* bixbyite indium oxide, F interstitial, most stable geometry for each charge state: HSE (remark: the same atoms are lower as another defect; the supercell may bias an open shell's anisotropy; not checked against measurements) (dE_f/dε_∥)_min over orientations, (001) biaxial strain, tension positive, q = +1, E<sub>F</sub> = E<sub>VBM</sub> -184 meV/%, largest (most positive) strain derivative of the formation energy among defect orientations, (001) biaxial tension, charge state +1, Fermi level at the valence band maximum -31 meV/%, rate of change of the formation energy with uniaxial-stress tensile strain along [110], q = +1, Fermi energy at the valence band edge, lowest value over orientations -79 meV/%, strain coefficient of the formation energy (tension positive) for uniaxial loading along [110] with free lateral relaxation, most positive over orientations, charge +1, Fermi level at E<sub>V</sub> 7 meV/%
* β-gallium oxide (#12), Li incorporated on the Ga sublattice adjacent to Cl incorporated on the O sublattice, most stable geometry for each charge state: HSE (remark: the supercell may bias an open shell's anisotropy; not checked against measurements) biaxial strain coefficient of the formation energy, (001) plane, tensile strain positive, charge state q = 0 -161 meV/%, strain coefficient of the formation energy for uniaxial stress along [100], tension positive, charge state q = 0 -46 meV/%
* alpha-Al2O3 (R-3c), interstitial Cu, in its lowest form at each charge: HSE (remark: the supercell may bias an open shell's anisotropy; not checked against measurements) formation energy shift per percent of tensile biaxial (001) strain, q = +2, at E<sub>F</sub> = E<sub>V</sub> 16 meV/%, rate of change of the formation energy with uniaxial-stress tensile strain along [100], q = +2, Fermi energy at the valence band edge, lowest value over orientations -22 meV/%, strain coefficient of the formation energy (tension positive) for uniaxial loading along [100] with free lateral relaxation, most positive over orientations, charge +2, Fermi level at E<sub>V</sub> 24 meV/%
* IGZO (InGaZnO<sub>4</sub>) (#10), Co incorporated on the Ga sublattice, cations ordered, energetically most favourable configuration at each charge: HSE (remark: the spin is unsure; the supercell may bias an open shell's anisotropy; not checked against measurements) formation energy shift per percent of tensile biaxial (001) strain, q = +1, at E<sub>F</sub> = E<sub>V</sub> -3 meV/%, ∂E<sub>form</sub>/∂ε for [100] uniaxial loading with free lateral relaxation, tensile strain positive, charge +1, Fermi energy at the VBM -13 meV/%